Computed values

* (110)-oriented AlTaO4 surface in I4_1md, 9.2 Å slab: GGA-PBEsol calculated minimum direct band gap 3.007 eV
* alpha-GeTe in R3m, (11-20) surface, 16.9 Å film: RPBE calculated minimum direct band gap 0.740 eV